[ωB97M-V/SMD//B3LYP-D4 with no outer waters] aqueous [NbO(NO3)(OH)2(H2O)2], distorted octahedral, singlet, ligand bound by 1 O; ligand, in any protonation state: nitrate: WBI(Nb–O_ligand) = 0.20, WBI(Nb–O_oxo) = 1.91, Wiberg bond index (WBI) between Nb and the hydroxo ligand = 0.91, smallest Nb–O(water) Wiberg bond index (WBI) = 0.29, highest Wiberg bond index (WBI) between Nb and a coordinated water molecule = 0.32